First-principles data

Q: What does Stillinger-Weber (force field) give for tetragonal Zn4Hg3Te7 (I-4m2, No. 119)?
A: The GH is 17.12 GPa, the VRH Young's modulus is 45.86 GPa, the elastic stiffness coefficient c11 is 76.75 GPa, the elastic stiffness coefficient c12 is 30.83 GPa, the elastic stiffness coefficient c13 is 37.45 GPa and the elastic stiffness coefficient c33 is 64.54 GPa.

Q: What does HISS give for rhombohedral BiMg2SbO6 (R-3, No. 148)?
A: The cell volume per atom is 12.3 A^3/atom.

Q: What does r2SCAN+SOC give for In4AlP4As (I-4m2) (at 1 GPa)?
A: The calculated VBM–CBM gap is 1.21 eV.

Q: What does r2SCAN give for rhombohedral Ag3Na3Sb2 (R-3m, No. 166) (remark: doubtful)?
A: The εs is 23.6.